## Sr2CrSbO6 (space group C2/m)
PBEsol results
V/N: 12.1 Å³/atom

## tetragonal AgSc2AsSe2 (space group I-4m2, tetragonal), with the lattice vectors of AgGa2AsSe2
PET-OMat-S (machine-learned potential) results
lowest q = 0 optical phonon frequency ν_opt (minus sign if imaginary): -39.75 cm⁻¹

## monoclinic La4BiAsSb2 (space group P2/m, monoclinic)
r2SCAN+D3(BJ)-ATM+SOC results
electronic DOS in a window of about ±0.2 eV centered on the Fermi energy: 0.096 states/eV per atom

## trigonal Mo4S2Se5Te (space group P3m1, trigonal)
LDA results
remark: doubtful: it includes the strain energy of another functional's geometry
formation enthalpy: -0.47 eV/atom

## orthorhombic K2InLiTeSe (space group I212121, orthorhombic)
HSE06 results
calculated lowest direct band-gap energy E_dir: 0.810 eV

## rhombohedral InAu2Sb (space group R-3m, rhombohedral)
LDA results
remark: doubtful: it relaxed to a cell whose proportions differ from the given one's by over 8%
lowest q = 0 optical phonon frequency ν_opt (minus sign if imaginary): 74.27 cm⁻¹

## monoclinic Sn2As2Te5 (space group Cm, monoclinic)
OFR2 results
remark: doubtful
electronic DOS in a window of about ±0.2 eV centered on the Fermi energy: 0.198 states/eV per atom

## tetragonal YAgCu (space group I4mm, tetragonal)
optB88-vdW results
formation enthalpy: -0.26 eV/atom

## trigonal SnGeSi (space group P3m1, trigonal)
r2SCAN results
remark: without LO-TO splitting
highest phonon wavenumber at q = 0 (without LO–TO splitting): 455 cm⁻¹

## orthorhombic CaLaNi2Si4 (space group Amm2, orthorhombic)
PBEsol+DMFT results
largest local d moment surviving at long times in the paramagnet: 0.054 μ_B
largest unscreened (instantaneous) d-shell local moment: 0.986 μ_B
effective mass enhancement: 1.075

## rhombohedral CdIn2SnO6 (space group R-3, rhombohedral)
r2SCAN results
ρ_calc: 6.860 g cm⁻³
average nearest-neighbor distance ⟨dNN⟩: 2.106 Å
a: 5.612 Å
c-axis lattice parameter: 14.82 Å
average distance from the Sn site to its 6 nearest neighbors: 2.077 Å

## tetragonal CoAgNi4Ga2 (space group I4/mmm, tetragonal)
SevenNet-0 (machine-learned potential) results
bulk modulus B0: 177 GPa

## cubic Rh2CuSi (space group Fm-3m, cubic)
r2SCAN results
remark: without LO-TO splitting
highest phonon wavenumber at q = 0 (without LO–TO splitting): 263 cm⁻¹

## cubic AlB3N4 (space group P-43m, cubic), -1.5% axial strain in the [110] direction
r2SCAN results
calculated energy band gap: 4.01 eV

## cubic Pt3Rh (space group Pm-3m, cubic)
rSCAN results
formation enthalpy: -0.01 eV/atom

## orthorhombic TaNbTi (space group Imma, orthorhombic), with the lattice vectors of TaNbMn
HSE06 results
remark: doubtful: it relaxed to a cell whose proportions differ from the given one's by over 8%
electronic DOS in a window of about ±0.2 eV centered on the Fermi energy: 1.102 states/eV per atom

## cubic Sc2HgIn (space group Fm-3m, cubic)
r2SCAN+SOC results
V/N: 21.8 Å³/atom

## orthorhombic AgTlTe (space group Pnma, orthorhombic)
LDA results
calculated energy band gap: 0.47 eV

## monoclinic Ca4H6BrCl (space group C2/m, monoclinic), +1.5% (010) biaxial strain, out-of-plane dimension fixed
r2SCAN results
lowest q = 0 optical phonon frequency ν_opt (minus sign if imaginary): 91.97 cm⁻¹
orientationally averaged electronic relative permittivity εr,∞: 4.207
n_avg (long-wavelength limit, mean over directions): 2.051

## trigonal SrAl2Ge2O8 (space group P-3, trigonal)
HSE06 results
calculated energy band gap: 5.75 eV

## trigonal WMoS3Se (space group P3m1, trigonal), +2.4% axial strain in the [0001] direction
GFN1-xTB (tight binding) results
remark: doubtful: it relaxed to a cell whose proportions differ from the given one's by over 8%
calculated lowest direct band-gap energy E_dir: 0.720 eV

## orthorhombic CrNi5 (space group Cmmm, orthorhombic)
HSEsol results
remark: doubtful: the cell isn't fully relaxed
V/N: 11.1 Å³/atom

## rhombohedral CdHg3SeTe3 (space group R3m, rhombohedral)
PET-OMAD-S (machine-learned potential) results
formation enthalpy: -0.21 eV/atom

## rhombohedral NaAuF6 (space group R-3, rhombohedral)
vdW-DF-C09 results
remark: without LO-TO splitting
highest phonon wavenumber at q = 0 (without LO–TO splitting): 591 cm⁻¹

## trigonal Sc3In2GaN6 (space group P3m1, trigonal), applied [1-100]–[0001] shear of +3.38%
LC-ωPBE results
calculated lowest direct band-gap energy E_dir: 7.284 eV

## trigonal Pb2TeCl2 (space group P-3m1, trigonal)
TASK results
conduction-band effective mass: 0.32 m_0

## rhombohedral Ag6As2O6SeS (space group R3, rhombohedral)
r2SCAN+D3(BJ) results
conduction-band effective mass: 0.23 m_0

## V2PdN (space group R3m)
r2SCAN results
calculated energy band gap: 0.00 eV

## trigonal KInO2 (space group P-3m1, trigonal)
SCAN0 results
calculated lowest direct band-gap energy E_dir: 4.849 eV

## monoclinic AgTl2TaO4 (space group Cm, monoclinic)
TPSS results
remark: doubtful: it includes the strain energy of another functional's geometry
formation enthalpy: -1.43 eV/atom

## hexagonal SrPdAg4 (space group P-6m2, hexagonal)
HSE06 results
remark: without LO-TO splitting
highest phonon wavenumber at q = 0 (without LO–TO splitting): 194 cm⁻¹

## L11 PtPd (space group R-3m)
rev-vdW-DF2 results
formation enthalpy: -0.03 eV/atom